ωB97M-V//ωB97X-D3(BJ) predicts that ReBr⁺ formation from gaseous ReBr2⁺ by neutral loss of Br (remark: not checked against measurements) has a D(0 K) of 2.92 eV.
ωB97M-V//ωB97X-D3(BJ) predicts that loss of NCO⁺ from gaseous SiCl3(NCO)⁺ to leave neutral SiCl3 (remark: not checked against measurements) has a D(0 K) of 5.63 eV.
ωB97M-V//ωB97X-D3(BJ) gives the GaH3⁻ + C2H4 dissociation channel of gas-phase GaH3(C2H4)⁻ (remark: not checked against measurements) a D(0 K) of 0.57 eV.
ωB97M-V//ωB97X-D3(BJ) predicts that the unimolecular decomposition MnOCl⁻ → O + MnCl⁻ in vacuum (remark: not checked against measurements) has a D(0 K) of 5.10 eV.
ωB97M-V//ωB97X-D3(BJ) predicts that the gas-phase dissociation ZnMe(OtBu)⁺ → Zn(OtBu)⁺ + CH3 (remark: not checked against measurements) has a D(0 K) of 2.57 eV.
ωB97M-V//ωB97X-D3(BJ) predicts that the gas-phase dissociation SeCl(OEt)⁻ → Se(OEt)⁻ + Cl (remark: not checked against measurements) has a D(0 K) of 2.51 eV.
ωB97M-V//ωB97X-D3(BJ) predicts that the gas-phase dissociation Se(SiMe3)F⁻ (rearranged) → SeF + SiMe3⁻ (remark: not checked against measurements) has a D(0 K) of 4.49 eV.
ωB97M-V//ωB97X-D3(BJ) gives the gas-phase dissociation Se(OEt)⁻ → Se + OEt⁻ (remark: not checked against measurements) a D(0 K) of 2.60 eV.